Computed values

LAK on r2SCAN geometries predicts that a Ga atom (bonded to 4 O; 3.58 Å from the defect) at an O vacancy (charge +2; the missing O was bonded to 2 In and 1 Zn; nearest metals In at 2.5 Å, Zn at 2.6 Å, In at 2.7 Å, Ga at 3.3 Å and Ga at 3.6 Å) in amorphous InGaZnO4 of low density (4.75 g/cm³) (remark: such values missed their lab check; a learned potential made the glass; the structure isn't a minimum in HSE06; includes a lasting rearrangement of the glass) has a ⁷¹Ga C_Q of -22.5 MHz.